We ran PBE+D3(BJ) on a 2D sheet of BiSbTe3 in R3m (3 layers thick) and found that its calculated minimum vertical band gap is 0.345 eV. As measured, InN (P63mc) has a band gap of 0.7 eV (approximate). When B1 indium(III) nitride is calculated with GGA-PBEsol (remark: doubtful: the gap is so narrow that the bands may be crossed or inverted), the calculated minimum vertical band gap is 0.931 eV. As measured, bulk InP (zinc blende, F-43m) has a band gap of 1.34 eV (300 K). When the (110) surface of zinc-blende InP in F-43m (6.3 Å film) is calculated with r²SCAN, the calculated minimum vertical band gap is 1.359 eV. When the (11-20) surface of HgZnS2 in P3m1 (3.9 Å film) is calculated with HSE06@PBE, the calculated minimum vertical band gap is 3.241 eV.